trigonal MgTlSbBr6 (space group P-31m, #162) by SCAN+rVV10 (remark: doubtful: it relaxed to a cell whose proportions differ from the given one's by over 8%) → formation energy per atom -1.2 eV/atom
Sn3Te4 (space group C2/m) by MACE-MPA-0 (machine-learned potential) (remark: doubtful) → formation energy per atom -0.3 eV/atom
hexagonal Ga2IrTi6 (space group P-62m, #189) by HSE06 hybrid DFT → formation energy per atom -0.5 eV/atom
TaTi5Fe2 (space group P-4m2) by PET-OMat-S (machine-learned potential) → formation energy per atom -0.1 eV/atom
Y2AuPd3 (space group P4mm) by TM → formation energy per atom -0.7 eV/atom
tetragonal AgLa3N3 (space group P4/mmm, #123) by r2SCAN meta-GGA → formation energy per atom -1.2 eV/atom
Pt2Zn (space group Fd-3m) by SCAN+rVV10 → formation energy per atom 0.0 eV/atom
La3AuO6 (space group P2/m) by DFT (PBEsol) → formation energy per atom -2.8 eV/atom
monoclinic Bi2Ag2CuFr3 (space group C2/m, #12) by r2SCAN+D4+SOC (remark: doubtful: it includes the strain energy of another functional's geometry) → formation energy per atom -0.2 eV/atom
BaSrAu2Sn (space group Imm2), Imm2 order with 47% unlike pairs by rev-vdW-DF2 (remark: doubtful: it includes the strain energy of another functional's geometry) → formation energy per atom -0.8 eV/atom
orthorhombic Ni6TiHf3 (space group Amm2, #38) by PET-OMat-S (machine-learned potential) → formation energy per atom -0.4 eV/atom
monoclinic Zr2Y2Se3S3 (space group Pm, #6) by BEEF-vdW → formation energy per atom -1.7 eV/atom